Computed values

At the GGA-PBEsol level, m-HfO2 (P21/c) (clamped to the polar phase's (101) plane at -2% biaxial strain, in its own lowest orientation) (remark: not checked against measurements; the monoclinic phase is strongly distorted) shows a ΔE vs. polar Pca21 film of 19.9 meV per formula unit.